Calculated properties

We ran HSE06 ΔSCF on r²SCAN+rVV10 geometries on a surface In atom (bonded to 3 O and 3 F; 1.9 Å below the surface's top heavy atom; one of 3 alike) of F-terminated bixbyite In2O3(111) (10.1 F nm⁻²) (remark: its lab check passed, but had no case like this; one of several forms of this termination; its calibration, in a metal, may not carry over) and found that its vacuum-referenced In 3d5/2 core-level binding energy calibrated against one experimental peak is 451.43 eV.
We ran DFT (r2SCAN) on an O atom (bonded to 1 In and 3 Ga; 3.70 Å from the defect) at interstitial H (charge +1; as a hydroxyl; nearest metals In at 2.5 Å, In at 2.7 Å, Ga at 3.0 Å, In at 3.2 Å and In at 3.3 Å) in amorphous In-Ga-Zn oxide (In:Ga:Zn = 1:4:1) (remark: not checked against measurements; a learned potential made the glass; without the cell's charged background, about 0.2 eV higher per unit of positive charge; with the core hole its sign may differ) and found that its initial-state O 1s binding energy relative to the average for oxygen in the defect-free film is 1.08 eV and its O 1s binding energy shift without final-state effects, relative to the same atom in the absence of the defect is 0.56 eV.
When wurtzite ZnO containing 25 at.% strontium relative to total cations (stress-free, one quasi-random Zn36Sr12O48 cell, single domain) is calculated with DFT (PBEsol) (remark: the same calculation in r2SCAN+rVV10 missed its lab check; uncertain, as one strain is very soft), the piezoelectric strain coefficient d33 is 25.5 pm/V, the piezoelectric strain coefficient d31 is -12.7 pm/V and the piezoelectric strain coefficient d15 is -20.8 pm/V.
We ran r²SCAN-D4//ωB97X-D3(BJ) on gaseous TaMe (name: methyltantalum) and found that its electronic energy of the quintet relative to the triplet is -0.01 eV.
When the etch reaction ZrF4(s) + 4 HI(g) → ZrI4(g) + 4 HF(g) of ZrF4 bulk phase [C2/c] is calculated with rev-vdW-DF2//r²SCAN+rVV10 (remark: only r2SCAN+rVV10 has a lab check's verdict), the overall reaction energy, normalised to the number of atoms removed is 3.21 eV.
When the aqueous cleavage of the Si-Cl bond of Si(SiH3)3-Cl (a cluster model of silicon after a halogen's etch) by water (helped by NH4⁺) (3 further explicit waters, etchant at 1 mol/L, direct path with no adduct) is calculated with ωB97M-V/SMD//B3LYP-D4 (remark: this method missed its lab check), the largest free energy barrier at 25 °C measured from the reactants or any preceding minimum is 46.1 kJ/mol, the log10 of the Eyring rate constant per bond (s⁻¹) at 25 °C and 1 M etchant is 4.7 and the Eyring log(k2/M⁻¹ s⁻¹) per bond at 25 °C and infinite dilution is 4.7.
When the gas-phase dissociative ionization e⁻ + ZrH3(SH) → ZrH3 + SH⁺ + 2 e⁻ is calculated with B2GP-PLYP-D3(BJ)//ωB97X-D3(BJ) (remark: not checked against measurements), the thermochemical threshold at 0 K is 14.36 eV.
We ran RPBE-D3//r²SCAN+rVV10 on AlCl3 on the fluorinated (0001) surface of wurtzite ZnO, bridging F density 5.6 nm⁻² (coverage 0.92 per nm², reacted: split into AlCl2 (on F and Zn) and Cl (on Zn), 1 Al-Cl bond opened) (remark: not checked against measurements; the slab has an unscreened polarization field; counts from the monomer, though the vapour can be largely dimers; other products may be lower) and found that its reaction energy for chemisorption from the gas, with reaction at the surface (negative = exothermic) is -3.63 eV.